{"compound": "BiSnGa", "space_group": "I4mm, No. 107", "system": "(100) facet, 12.0-Å-thick slab", "method": "HSE06 hybrid DFT", "workfunction [eV]": 4.1}
{"compound": "Ga3PtBa", "system": "(100)-oriented film, approximately 11 Å thick, with Ge on the outermost Ga sites", "method": "r2SCAN meta-GGA", "workfunction [eV]": 3.7}
{"compound": "Zr4Hf4Sc3", "space_group": "Immm, No. 71", "system": "(110) facet, 7.7-Å-thick slab", "method": "HSE06 hybrid DFT", "workfunction [eV]": 4.3}
{"compound": "FePd2Cu", "system": "(100) film, about 8 Å thick ({110} on the underlying tetragonal axes), with Zn for the outermost Cu", "method": "r2SCAN meta-GGA", "workfunction [eV]": 4.5}
{"compound": "Hf3Mg5", "space_group": "P4/mmm, No. 123", "system": "(110) facet, 8.8-Å-thick slab", "method": "DFT (PBEsol)", "workfunction [eV]": 3.7}
{"compound": "Sb4Se3Te3", "space_group": "Immm, No. 71", "system": "(010) facet, 9.1-Å-thick slab", "method": "DFT-LDA", "workfunction [eV]": 4.5}
{"compound": "LiInF3", "system": "(001) film, about 13 Å thick (on the ordered crystal's own axes)", "method": "DFT (PBEsol)", "workfunction [eV]": 5.4}
{"compound": "Mo3WNbTa", "space_group": "P21/m, No. 11", "system": "(001) facet, 8.5-Å-thick slab", "method": "r2SCAN+SOC", "workfunction [eV]": 4.1}
{"compound": "ScSrAs", "space_group": "P4/nmm, No. 129", "system": "(100) facet, 10.6-Å-thick slab", "method": "r2SCAN meta-GGA", "workfunction [eV]": 3.2}
{"compound": "InAuZr", "system": "(10-10)-oriented film, roughly 12 angstroms thick, using the ordered phase's crystallographic axes", "method": "DFT-LDA", "workfunction [eV]": 4.3}
{"compound": "InAgAuCa", "space_group": "F-43m, No. 216", "system": "(110) facet, 4.9-Å-thick slab", "method": "optB88-vdW", "workfunction [eV]": 3.5}
{"compound": "Pd2AsSe", "space_group": "P21/c, No. 14", "system": "(001) facet, 14.2-Å-thick slab", "method": "AM05", "workfunction [eV]": 4.8}
{"compound": "Pd6Au5Ag", "space_group": "P2/m", "system": "(001) surface, 20.6 Å film", "method": "optPBE-vdW", "workfunction [eV]": 5.5}
{"compound": "Fe4NbHf5", "space_group": "P4/mmm, No. 123", "system": "(101) facet, 12.2-Å-thick slab", "method": "DFT (PBEsol)", "workfunction [eV]": 4.0}
{"compound": "In4CuPd2", "space_group": "R-3m, No. 166", "system": "(10-11) facet, 10.9-Å-thick slab", "method": "HSEsol", "workfunction [eV]": 4.0}
{"compound": "Ca3Zn2Ga", "space_group": "P-3m1", "system": "(11-20) surface, 7.7 Å film", "method": "r2SCAN meta-GGA", "workfunction [eV]": 3.3}